DFT results

Formula	Symmetry	Case	Method	Remark	Calculated direct band gap [eV]
Ga₂Sc₄O	I4/mmm, no. 139	(100) slab, 4.2 Å slab	r²SCAN+D3(BJ)-ATM	doubtful: the gap is so narrow that the bands may be crossed or inverted	0.240
BaSe₂S	P-42₁m, no. 113	(100) slab, 7.1 Å slab	HSE06	-	2.337
LaO2	Immm	-	BLYP	-	2.967
CdPb₂STe₂	P-3m1, no. 164	(11-20) slab, 10.8 Å slab	HSEsol	-	1.435
Pt₂La₂SbP	P3m1, no. 156	(11-20) slab, 6.6 Å slab	HSE06	-	0.477
Pb₄CaS₅	Immm, no. 71	(001) slab, 10.4 Å slab	r2SCAN	-	0.997
InAlPSb	R3m	(11-20) surface, 8.4 Å film	HSEsol+SOC	-	1.659
TiCl₂	C2/m, no. 12	2D sheet, 1 monolayer	HSEsol	-	1.081